Calculated properties

Co4Al3Ge (space group P4/mmm), -3% biaxial strain in the (001) plane by DFT-PBEsol (remark: without LO-TO splitting) -> top zone-centre optical mode 395 1/cm
ordered ZrSiTe0.5Se0.5 (space group No. 99), +2% (110) biaxial strain by LAK -> calculated VBM–CBM gap 0.0 eV
Y3PS2 (space group No. 164) by MS2 -> calculated VBM–CBM gap 0.0 eV
KNa2SbO4 (space group No. 121) by DFT-PBEsol -> lowest optical phonon frequency at Γ (imaginary shown as negative) 103.3 1/cm, average high-frequency dielectric constant 2.881, direction-averaged lattice contribution to the thermal conductivity at room temperature 2.146 W/mK, basal-plane (⊥ c) lattice thermal conductivity at room temperature 2.480 W/mK, phonon thermal conductivity along the c-axis at room temperature 1.478 W/mK, directionally averaged lattice thermal conductivity at room temperature without isotope scattering 2.147 W/mK